Calculated properties

Fe$_{8}$Pd (I4/mmm) by DFT (r2SCAN) → density of states N(E) averaged over approximately E$_{F}$ ± 0.2 eV 0.516 states/eV per atom, spin polarization near the Fermi level -54.37 %, max. atomic spin moment m$_{s}$ 2.941 μ_B
GaCuCoTi (F-43m), at 4 GPa by DFT (LDA) → density of states N(E) averaged over approximately E$_{F}$ ± 0.2 eV 0.896 states/eV per atom, mean Fermi speed 2.441 10⁵ m/s